DFT results

Na$_{2}$HOBr (010) (P2$_{1}$/m, no. 11) (3.7 Å slab) was studied in HSE06 hybrid DFT, where its electron affinity (EA) equals 1.87 eV.
Al$_{2}$PSb (110) (I-42d, no. 122) (6.2 Å slab) was studied in r²SCAN+D3(BJ), where its electron affinity (EA) equals 4.99 eV.
Within r²SCAN+D4, GaAlP$_{2}$ (001) (P2$_{1}$/m, no. 11) (19.3 Å slab) is found to have an electron affinity (EA) of 3.88 eV.
Within r²SCAN+rVV10, Na$_{2}$CN$_{2}$ (010) (C2/m, no. 12) (19.8 Å slab) is found to have an electron affinity (EA) of 1.24 eV.
Within HISS+SOC, a 2D sheet of Te$_{2}$O$_{3}$F$_{2}$ (P-1, no. 2) (1L nanosheet) is found to have an electron affinity (EA) of 3.16 eV.
A (101) slab of CaCl$_{2}$ (approx. thickness 14 Å, I instead of the outermost Cl) was studied in r2SCAN meta-GGA, where its electron affinity (EA) equals 2.37 eV.
Within EV93, Pb$_{4}$SnS$_{3}$Se$_{2}$ (010) (Imm2, no. 44) (11.9 Å slab) is found to have an electron affinity (EA) of 2.39 eV.
Within HSE06 hybrid DFT, InAl$_{4}$PSb$_{4}$ (100) (I-4, no. 82) (19.2 Å slab) is found to have an electron affinity (EA) of 4.17 eV.
The (100) face of Ca1 N1 O2 Ta1 (I4/mcm, no. 140) (film thickness 10.9 Å) was studied in DFT (PBEsol), where its electron affinity (EA) equals 3.37 eV.
The (010) surface of ZnGePAs (Cc) (11.8 Å film) was studied in r2SCAN meta-GGA, where its electron affinity (EA) equals 4.56 eV.
Within DFT (PBEsol), a 2D sheet of Hf$_{2}$Pt$_{2}$S$_{3}$Se$_{5}$ (remark: doubtful) is found to have an electron affinity (EA) of 4.88 eV.
Within r2SCAN meta-GGA, the (10-10) surface of Ag2PbMnCl6 (R-3) (7.7 Å film) is found to have an electron affinity (EA) of 3.60 eV.